DFT results

Within HSE06, As on C's site next to a vacancy of C in C (Fd-3m) (charge +1, spin 1, about D3d symmetry, nucleus: C with 4 C at 1.54 to 1.56 Å, 1.54 Å from the atom with the most spin, mean of 6 alike) is found to have an isotropic ¹³C hyperfine coupling a of -3.83 MHz, an axial ¹³C hyperfine coupling b (A∥ = a + 2b) of 0.53 MHz, a net spin on the atom (in its Voronoi cell) of 0.001 electrons, a net s spin on the atom (in its PAW sphere) of -0.001 electrons and a net p spin on the atom (in its PAW sphere) of -0.001 electrons.

Within PBEsol, the polar Pca2₁ phase of HfO2 with 12.5 cat.% Bi and compensating vacancies on 3.12% of O sites (zero stress, single Hf28Bi4O62 SQS, homogeneous polarization switching via the tetragonal phase) (remark: the same calculation in r2SCAN+rVV10 missed its lab check; real films switch at far lower fields) is found to have an intrinsic coercive field from the path's steepest slope (forward) of 12.3 MV/cm and an intrinsic coercive field from the path's steepest slope (backward) of 12.9 MV/cm.

an isolated pair of neutral Mg and Pb atoms (lowest electronic state found, classical scattering by the repulsive part of the potential, by centre-of-mass energy) was studied in scalar-relativistic Hartree-Fock (remark: not checked against measurements), where its momentum-transfer cross section (at 100 eV) equals 4.17 Å², its momentum-transfer cross section (at 300 eV) equals 2.53 Å², its momentum-transfer cross section (at 1000 eV) equals 1.28 Å² and its momentum-transfer cross section (at 3000 eV) equals 0.638 Å².

Within r2SCAN+rVV10, the 180° wall between polar domains on the (31-40) plane of wurtzite InN (kinked IDB*, kink spacing 3½ cells, migrating by kink motion, -4% biaxial strain perpendicular to the polar axis) (remark: not checked against measurements; one structure has almost no gap) is found to have a wall energy of 312.7 mJ/m² and a barrier for the whole wall to move one step of 159.0 mJ/m².

Within r2SCAN+rVV10//rev-vdW-DF2, cyclo[C(CH2CH3)(SiH2)CHCHCHCH]/NiSi2(111) adsorption system (Si-terminated surface) (remark: the same calculation in rev-vdW-DF2 missed its lab check) is found to have a formation energy (against CH4(g), SiH4(g) and H2(g)) of 6.62 eV.

a freestanding (100)-oriented tetragonal ZrO2 (P42/nmc) thin film with a thickness of 8 cation layers (Miller indices referred to a 3.6 × 3.6 × 5.2 Å cell, 2 H2O adsorbed per 37 Å² surface cell on each side) was studied in LDA on r2SCAN+rVV10 geometries (remark: the same calculation in r2SCAN+rVV10 missed its lab check), where its surface energy (mean of both faces, relative to the crystal and free H2O at 0 K) equals 0.07 J/m².

Within transition-state theory on r2SCAN+rVV10, the reaction O-[C2H5]* + MoO2Cl2 → O-MoOCl2(O[C2H5])* at a full inhibitor layer of iodoethane (bound by EtI + H* → C2H5* + HI; 4.5 per nm²), less one molecule per cell, on amorphous Al2O3 with 7.2 OH per nm² (1.11 nm² cell, gas at 10 Pa) (remark: not checked against measurements; one patch of a glass that a learned potential made; the slab has a lower form; with estimated vibrations) is found to have a log10 of the prefactor of the reaction from the adsorbed state in s⁻¹ (400 °C) of 13.2 and a log10 of the rate constant of the reaction from the adsorbed state in s⁻¹ (400 °C) of -7.1.

Within r²SCAN, a Zn atom (bonded to 3 O and 1 H; to 4 O without the defect; 1.74 Å from the defect) at interstitial H (charge -1; as H on metal; nearest metals Zn at 1.6 Å, Zn at 1.7 Å, In at 2.3 Å, Ga at 3.3 Å and Zn at 3.5 Å) in amorphous InGaZnO4 of low density (5.53 g/cm³) (remark: such values missed their lab check; a learned potential made the glass; usually not the lowest form at this charge) is found to have a quadrupole coupling C_Q of ⁶⁷Zn of 37.6 MHz and a field-gradient asymmetry η of 0.14.

The mean line of the regular O atoms inside the amorphous SiO2 on the channel's lower face in a stack of HfO2/SiO2 on (001) Si0.75Ge0.25 coherently strained to silicon was studied in HSE06 ΔSCF (remark: one small model of the interface; the alloy is an ordered stand-in; includes this model's interface dipole), where its core-level O 1s binding-energy shift (relative to the mean line inside the amorphous SiO2 on the channel's upper face) equals 0.05 eV.

One Ar atom in non-crystalline Si3N4 (at the bottleneck found in one amorphous cell, encircled by 6 Si and 6 N atoms, centered 1.3 Å from the closest unperturbed network atom, Ar and Si making the closest contact at 2.24 Å) was studied in r2SCAN+rVV10 (remark: not checked against measurements; a learned potential made the glass; bonds of the glass change; a lower path may be missing), where its barrier to permeation (highest point of the easiest path through the glass, relative to the free gas) equals 8.30 eV, its barrier to diffusion (highest point of the easiest path through the glass, relative to the lowest site) equals 5.93 eV and its zero-point correction to the barrier to permeation equals 0.05 eV.

Within r2SCAN+rVV10//rev-vdW-DF2, the surface reaction P2_ads → 2 P_ads at the Al/Sc-terminated (111) surface of Al3Sc (remark: not checked against measurements) is found to have a reaction energy (each species adsorbed separately) of -0.92 eV.

Within rev-vdW-DF2, cod adsorbed on Ir(111) (cod: 1,5-cyclooctadiene) (remark: this method missed its lab check on binding energies) is found to have a harmonic free energy of adsorption at 10 Pa (200 °C) of -0.64 eV, a harmonic free energy of adsorption at 10 Pa (300 °C) of -0.33 eV and a harmonic free energy of adsorption at 10 Pa (400 °C) of -0.03 eV.

Within transition-state theory on ωB97M-V//r2SCAN+rVV10, the reaction NH2* + BuSH → SBu* + NH3 (BuSH = butanethiol) on Si(100)-(2×1), with one NH2 and one H on each dimer, and every NH2 on the same side of the row (1.18 nm² cell, gas at 10 Pa) (remark: r2SCAN+rVV10 missed its lab check on sticking probabilities) is found to have a log10 of the net rate per site in s⁻¹, ignoring competing reactions (150 °C) of -4.2, a log10 of the net rate per site in s⁻¹, ignoring competing reactions (250 °C) of -3.8, a log10 of the net rate per site in s⁻¹, ignoring competing reactions (350 °C) of -3.6 and a log10 of the net rate per site in s⁻¹, ignoring competing reactions (450 °C) of -3.4.

the second intermediate in the aqueous cleavage of the Si-O bond of Si(CH2Cl)(OH)2-OSiH3 (a cluster model of a low-k film or a silane's monolayer) by HF with H3O⁺ (3 further explicit waters, etchant at 1 mol/L, its parts already together, associative path; at this point: adduct) was studied in B3LYP-D4/C-PCM, where its Si-O distance (bond to the leaving group) equals 1.884 Å, its Si-F distance (new bond) equals 1.686 Å and its angle between the new bond and the bond to the leaving group equals 173 degrees.

Within RPBE//r2SCAN+rVV10, the reaction PH3(g) → PH2* + H* (dissociative adsorption) at the two atoms of one dimer (bare Ge and bare Ge) on bare Ge(001)-(2×1) surface, biaxial strain +1.5% (slab model with a 2.64 nm² lateral cell) (remark: not checked against measurements) is found to have an adsorption energy before reaction (negative if bound) of -0.41 eV and a reaction energy (from the separated reactants to the product) of -0.85 eV.

Within HSE06 on r2SCAN geometries, a Ga atom (neighbours O at 1.84, 1.86, 1.94 and 2.13 Å; nearest metal Zn at 2.52 Å; 2.67 Å from the defect) at an O vacancy holding one H (charge 0; as H on metal; the missing O was bonded to 3 Ga; nearest metals Ga at 1.5 Å, Ga at 2.0 Å, Ga at 2.7 Å, Zn at 2.8 Å and Zn at 3.4 Å) in a-GaZnO (Ga:Zn = 2:1) (remark: not checked against measurements; a learned potential made the glass; this method's Ga and In couplings were 30 to 70% too small in two measured radicals; the isotropic part lacks core polarization; this form is never the stable one in HSE06) is found to have an isotropic ⁶⁹Ga hyperfine coupling of 1151 MHz, a principal ⁶⁹Ga hyperfine value (smallest in size) of 1103 MHz, a principal ⁶⁹Ga hyperfine value (middle in size) of 1104 MHz and a principal ⁶⁹Ga hyperfine value (largest in size) of 1248 MHz.

Within r2SCAN-D4/SMD//B3LYP-D4, the aqueous oxidation of the Si-Si bond of SiF-Si under the dimer of a nine-atom cage cut from Si(100) and capped with H (a cluster model of silicon) by HO2⁻ (3 further explicit waters, etchant at 1 mol/L, multistep oxidation) (remark: this method missed its lab check) is found to have a Gibbs energy barrier at 25 °C (largest rise from the reactants or any minimum reached first) of 23.9 kJ/mol and a log10 of the Eyring rate per bond in s⁻¹ (25 °C, 1 mol/L of etchant) of 8.6.

Within RPBE ΔSCF on r2SCAN+rVV10 geometries, a C atom (in CO; bonded to O, and to 3 Mo of the surface) of the adsorbed product of the step CoCp(CO)2 → Co(C5H5)(CO)* + CO* on pristine Mo(110) (at a coverage of 0.89/nm²) (remark: its lab check passed, but had no case like this; the product may have lower forms) is found to have a core-level C 1s binding energy (from the Fermi level, calibrated to one measured line) of 284.52 eV.

Within PBE0-D3(BJ), the gas-phase reaction CoCp(C4H6) → CoCp + butadiene (C4H6: butadiene) is found to have a shortest Co-C distance to the leaving ligand in the reactant of 1.958 Å, a longest Co-C distance to the leaving ligand in the reactant of 2.002 Å, a total Wiberg-Mayer bond order to the leaving ligand of 1.84, a Bader charge on the leaving ligand in the reactant of -0.38 e and an electronic dissociation energy to unrelaxed fragments of 425 kJ/mol.

Within r2SCAN+rVV10, a wurtzite-type GaN(0001) capacitor with N-terminated HfN(111) electrodes at zero bias (single-domain film of 8 cation layers, sharp interfaces, rocksalt HfN electrodes strained to the film lattice) (remark: not checked against measurements) is found to have a lower principal strain of the electrode to fit the film (positive if tensile) of -0.3 % and a higher principal strain of the electrode to fit the film (positive if tensile) of -0.3 %.

Within LDA, polar orthorhombic (Pca21) HfO2 with Y on 6.25% of the cation sites and Ta on 6.25% of the cation sites ((001) film at 0% biaxial strain, one quasi-random Hf28Y2Ta2O64 cell, single domain, axis 1 the long one and 3 along the polarization as counted from fluorite) (remark: not checked against measurements) is found to have an elastic constant C11 of 419 GPa, an elastic constant C22 of 411 GPa, an elastic constant C33 of 393 GPa, an elastic constant C23 of 139 GPa, an elastic constant C13 of 134 GPa and an elastic constant C12 of 170 GPa.

Within B2GP-PLYP-D3(BJ)//ωB97X-D3(BJ), gaseous Ru(Me-amd)2 (name: bis(N,N'-dimethylacetamidinato)ruthenium) (remark: the singlet is spin-contaminated, so the true gap is probably about twice this) is found to have an electronic energy of the singlet relative to the triplet of 0.40 eV.

Within scalar-relativistic CCSD(T), the isolated neutral Zn–Cs diatomic system (head-on impact, CM-frame energies, lowest electronic state obtained) (remark: not checked against measurements) is found to have a distance of closest approach (at 1000 eV) of 0.651 Å and a distance of closest approach (at 3000 eV) of 0.4628 Å.

An inhibitor layer of trimethoxy(propyl)silane (bound by Si(nPr)(OMe)3 + H* → SiC5H13O2* + CH4O) on TiN(111) surface with a full O monolayer at bulk-continuation N sites, one in three O present as O-H (1.62 nm² of surface per supercell) was studied in optB88-vdW//r2SCAN+rVV10 (remark: r2SCAN+rVV10 missed its lab check on layers' densities and losses), where its reaction energy per added molecule (from 0 to 0.6 per nm²) equals -0.93 eV, its reaction energy per added molecule (from 0.6 to 1.2 per nm²) equals -1.14 eV, its reaction energy per added molecule (from 1.2 to 1.8 per nm²) equals -0.93 eV and its reaction energy per added molecule (from 1.8 to 2.5 per nm²) equals -0.24 eV.

The O_N–V_Al complex in wurtzite AlN (charge -2, Cs symmetry, atom: the defect's O, with 3 Al as neighbours) was studied in PBEsol at r2SCAN's lattice, where its single-atom (Einstein) wavenumber (stiffest axis, with all other atoms held) equals 614 cm-1.

A Ga atom (neighbours O at 1.85, 1.91 and 1.92 Å; nearest metal Zn at 2.86 Å; 1.63 Å from the defect) with the most spin in its sphere at an O vacancy (charge +1; the missing O was bonded to 3 Ga; nearest metals Ga at 1.6 Å, Ga at 2.7 Å, Ga at 2.8 Å, Ga at 3.1 Å and Ga at 3.4 Å) in a-GaZnO (Ga:Zn = 5:1) was studied in HSE06 on r2SCAN geometries (remark: not checked against measurements; a learned potential made the glass; this method's Ga and In couplings were 30 to 70% too small in two measured radicals; the isotropic part lacks core polarization; this form is never the stable one in HSE06), where its isotropic ⁶⁹Ga hyperfine coupling equals 4064 MHz, its principal ⁶⁹Ga hyperfine value (smallest in size) equals 3979 MHz, its principal ⁶⁹Ga hyperfine value (middle in size) equals 3980 MHz and its principal ⁶⁹Ga hyperfine value (largest in size) equals 4235 MHz.

the Mg-for-Al and O-for-N co-substitution pair at the (11-20) 180° domain wall of wurtzite-structure AlN (armchair inversion domain wall, net defect charge 0, positions (0.333, 0.667, 0) and (0.333, 0.667, -0.5) in the non-polar parent unit cell, 107 Å² of wall per defect pair) was studied in r2SCAN on r2SCAN+rVV10 geometries (remark: not checked against measurements), where its binding energy to the wall (positive if they attract) equals 0.067 eV and its size of its energy difference between the two domains equals 0.513 eV.

Within rev-vdW-DF2, Rh(CH2CHCH2)(CO)2 on Rh(111) (remark: this method missed its lab check) is found to have an adsorption energy (negative if bound) of -3.27 eV and a formation energy (against Rh(s), CH4(g), H2O(g) and H2(g)) of 4.41 eV.

Within r2SCAN on r2SCAN+rVV10 geometries, a surface O atom (bonded to Si, and to Si of the adsorbate; 0.9 Å below the adsorbate-free surface's top heavy atom) beside reacted SiH3(NiPr2) (split into C6H16NSi (on O) and H (on Si)) on dried amorphous SiO2 substrate with exposed, strained silicon sites and 1.4 × 10¹⁴ free OH groups per cm² (at a coverage of 0.69/nm²) (remark: one small patch, and a learned potential made the glass; the surface is metastable, as it has a lower form; other products may be lower) is found to have a Bader charge of O (ground state) of -1.63 e and a Bader charge of O (with the core hole, counting its charge) of -0.92 e.

Within scalar-relativistic PBE0, the isolated neutral H–Li diatomic system (zero of energy at infinitely separated atoms, lowest electronic state obtained) (remark: not checked against measurements) is found to have an interaction energy (0.25 Å apart) of 65.15 eV, an interaction energy (0.3 Å apart) of 47.81 eV, an interaction energy (0.35 Å apart) of 36.71 eV, an interaction energy (0.4 Å apart) of 29.03 eV, an interaction energy (0.45 Å apart) of 23.29 eV and an interaction energy (0.5 Å apart) of 18.68 eV.

the transition state of the gas-phase oxidative addition RhCl(CO)2 + CH4 → RhH(CH3)Cl(CO)2 (singlet path) was studied in ωB97X-D3(BJ), where its C-H distance (breaking bond) equals 1.77 Å, its C-H Mayer bond order (breaking bond) equals 0.22, its Rh-C distance (forming bond) equals 2.09 Å, its Rh-C Mayer bond order (forming bond) equals 0.77, its Rh-H distance (forming bond) equals 1.53 Å and its Rh-H Mayer bond order (forming bond) equals 0.79.

A freestanding NW (wire axis ∥ [001], D = 0.64 nm) of Ni2Si (Pnma, orthorhombic) (21 atoms per unit cell, composition Ni14Si7) was studied in PBEsol on rescaled r2SCAN geometries (remark: not checked against measurements), where its excess energy over the bulk crystal (0 K) equals 1.035 eV/atom and its excess energy per nominal surface area (0 K) equals 2.49 J/m².